According to r²SCAN + spin-orbit coupling + a Boltzmann size-effect model, B2 PdCu (space group Pm-3m, No. 221) (orientation-averaged, single crystal, diffuse surface scattering (p = 0)) (remark: not checked against measurements; its bulk resistivity comes from a calculation that missed its lab check) has a 295 K resistivity of a 5 nm-thick film of 13.7 micro-ohm cm, a 295 K resistivity of a 10 nm-thick film of 9.14 micro-ohm cm, a 295 K resistivity of a 20 nm-thick film of 6.61 micro-ohm cm and a 295 K resistivity of a 50 nm-thick film of 4.95 micro-ohm cm.

According to r²SCAN + a Boltzmann size-effect model, ScNi2Si2 (space group I4/mmm) ((001) top surface, current along [100], single crystal with fully diffuse surfaces) (remark: not checked against measurements; its bulk resistivity comes from a calculation that missed its lab check) has a 295 K resistivity of a 5 nm-thick film of 32.6 micro-ohm cm, a 295 K resistivity of a 10 nm-thick film of 27.0 micro-ohm cm and a 295 K resistivity of a 20 nm-thick film of 23.9 micro-ohm cm.